Compound	Space group	System	Functional	Remark	Result
BaMoSbO6	P312, #149	(11-20) slab, 8.1 Å film	HSE06 hybrid DFT	doubtful: it includes the strain energy of another functional's geometry	surface formation energy 0.45 J/m^2
arsenopyrite-type FeAsSe	-	-	WC	doubtful: it includes the strain energy of another functional's geometry	ΔHf -0.42 eV per atom
chalcopyrite zinc tin phosphide	I-42d, #122	Ni substitutional on Zn (Ni_Zn), 1 in 8	r2SCAN meta-GGA	-	lattice parameter a 5.630 Å; c 11.24 Å; doped-site bond distance d_avg, averaged over the 4 nearest neighbours 2.222 Å; volumetric strain based on volume per atom -1.311 %
Hf3N2O3	Cmc2_1, #36	C substitutional on N (C_N) (3-fold site), 1 in 8	MS1	-	total spin magnetic moment of the cell 1 Bohr magnetons; highest spin magnetic moment among all atomic sites 0.297 Bohr magnetons
Nb4SiBi2	I4/mcm, #140	(100) slab, 10.5 Å film	r2SCAN+SOC	-	mean density of states in a window of roughly ±0.2 eV centred on EF 0.655 states/eV per atom
Hf2TaS4Se2	P3m1	-	OFR2	-	mean density of states in a window of roughly ±0.4 eV centred on EF 0.285 states/eV per atom
FeCo6Ni2	C2/m, #12	-	optB88-vdW	-	mean density of states in a window of roughly ±0.4 eV centred on EF 1.105 states/eV per atom; spin polarization ratio near the Fermi energy -58.71 %; highest spin magnetic moment among all atomic sites 2.640 Bohr magnetons
Ca2CdBi2	Cmc2_1, #36	-	HSE06 hybrid DFT	-	calculated maximum gap around the Fermi energy 0.522 eV; calculated energy separation between the highest filled and lowest empty states 0.522 eV